| compound | symmetry | method | atomic volume [Å^3/atom] |
|---|---|---|---|
| SrCaAs2 | P63/mmc | r2SCAN | 29 |